First-principles data

r2SCAN+rVV10 run on PdCl2 in bilayer form (remark: this method failed a lab check: normal stiffness) finished: normal stiffness K_n = 53.5 GPa/nm
r2SCAN+rVV10 run on Ba4As2O (001)/ZnSiO3 (110) junction finished: separation work = 1.04 J m-2, shortest interatomic distance across the interface = 2.42 Å, interface dipole Δ = -1.27 eV
r2SCAN run on TiAl/CdTe (001) stack finished: interface energy = 0.503 J m-2
r2SCAN run on monoclinic CuCdGaS3 (Cm, no. 8) finished: ε_∞ (r2SCAN) = 7.17
r2SCAN+rVV10 run on Pt3Ge (112)/PtGe (001) junction finished: separation work = 2.67 J m-2, shortest interatomic distance across the interface = 2.38 Å, contact potential difference V_CPD = 0.359 eV
r2SCAN+rVV10 with HSE06 band edges run on CaCO3 (21-34) covered by In4Sn3O12 (100) finished: valence band discontinuity ΔE_v (positive if higher in the film) = 0.359 eV, conduction band discontinuity ΔE_c (positive if higher in the film) = -3.99 eV
r2SCAN+rVV10 run on cubic HfO2 (110)/InAs (110) junction finished: separation work = 0.925 J m-2, shortest interatomic distance across the interface = 2.03 Å, interface dipole Δ = -1.31 eV
r2SCAN+rVV10 run on YF3 (101)/InSe (0001) [P63/mmc] junction finished: separation work = 0.309 J m-2, shortest interatomic distance across the interface = 2.86 Å, interface dipole Δ = 0.309 eV
r2SCAN+rVV10 run on 1T'-TaTe2 finished: shear elastic modulus = 26 GPa, Young's modulus E = 65 GPa
HSE06 with spin–orbit coupling run on AlAs/AlSb0.375As0.625 interface grown on AlAs0.9375Sb0.0625(001) finished: conduction band discontinuity ΔE_c (positive if higher in the second layer) = 0.0324 eV, valence band discontinuity ΔE_v (positive if higher in the first layer) = -0.661 eV, calculated band gap E_g of the first layer = 1.95 eV, calculated band gap E_g of the second layer = 1.32 eV
r2SCAN+rVV10 with HSE06 band edges run on PdSe2 (001) covered by MoSe2 (0001) finished: valence band discontinuity ΔE_v (positive if higher in the film) = -0.457 eV
r2SCAN+rVV10 run on I4/mmm NbGa3(001) on Fm-3m Ir(100) finished: separation work = 5.90 J m-2, shortest interatomic distance across the interface = 2.64 Å, contact potential difference V_CPD = -1.33 eV